Simulation summary

With r²SCAN, we obtain for BiSnTe₃ in P3̄1m (remark: doubtful: it includes the strain energy of another functional's geometry) a formation energy of -0.2 eV per atom.